r2SCAN+rVV10 gives a freestanding HfO2 membrane with (101) faces and 6 cation layers, derived from the tetragonal P42/nmc polymorph (indices referred to a 3.6 × 3.6 × 5.2 Å cell, clean surfaces, 2 Gd substituting for Hf and 1 O vacancy per 45 Å² surface cell, dopants in the second cation layer from the surface) (remark: this method missed its lab check; the doped film is only metastable; the doped film is only metastable with the dopants in the middle) an E_seg relative to the slab center (negative favors segregation) of -0.496 eV per Gd.